First-principles data

At the r²SCAN level, LaRb₃Cl₆ (Fm3̄m) shows a heat of formation of -2.38 eV/atom.
At the PBE level, Cu3Au-type Pt₃Sc shows a B0 of 200 GPa.
According to HSE06, PdCdO₃ (R3̄) has a calculated bandgap energy of 2.46 eV.
According to r2SCAN+U, MoWRa₂O₆ (R3̄m) has a V/N of 14.3 A^3/atom.